Computed values

* Ag<sub>7</sub>S<sub>3</sub>Se (Cm, no. 8): r²SCAN incompressibility 41 GPa
* rocksalt AlN: r²SCAN incompressibility 276 GPa; vs experimental value: bulk modulus = 221 GPa (rocksalt)
* Cu<sub>2</sub>S<sub>2</sub>Se<sub>2</sub>SiZn (C2, no. 5): r²SCAN+rVV10 incompressibility 83 GPa
* Ag<sub>6</sub>BaSn<sub>2</sub> (P4/mmm, no. 123): r²SCAN+rVV10 incompressibility 70 GPa
* YC (C2/m): r²SCAN incompressibility 68 GPa
* HgLaMg (P-62m, no. 189): r²SCAN+rVV10 incompressibility 54 GPa
* B<sub>24</sub>GeRu<sub>15</sub> (P3m1, no. 156): r²SCAN incompressibility 299 GPa
* ZrSnSe4 (P2/m): r²SCAN+rVV10 incompressibility 33 GPa